GeKP (R3m) by HSE06+D3 → magnetic moment per atom 0.0 μB/atom
F48GeS7Sn32 (R3) by optB86b-vdW → volumetric mass density 4.97 g/cm^3, formation energy with respect to competing phases 71 meV/atom
C2LaTh (R-3m) by r2SCAN+rVV10 → incompressibility 116 GPa
Ba16MnNi15O32 (P2/m) by r2SCAN+U (remark: the magnetic order is undecided) → magnetic moment per atom 0.0 μB/atom
C4N6Sc5Th2Zr3 (Cm) by r²SCAN → magnetic moment per atom 0.0 μB/atom
CsGe5Y4 (Cmcm) by GGA-PBEsol → mean atomic volume 27 Å^3/atom
Al2InN3 (P4_2/mnm) by HSE → theoretical smallest direct band-gap energy Eg,dir 3.45 eV, theoretical SOC-corrected band gap 3.38 eV
Cs2LaNdSe4 (P2/m) by GGA-PBEsol → f-electron excitation energy to the unoccupied bands in the Hubbard-I approximation 6.2 eV